Compound; Case; Functional; Total solar absorptance of a smooth, flat surface [%]; Visible light transmittance of a film 10 nm thick [%]; Hyperbolic bandwidth [eV]; Variation of reflectance R with polarisation at 705 nm [points]
1T-zirconium ditelluride; wavelength: 705, thickness: 10; r2SCAN+D4; 58; 59; 0.00; 36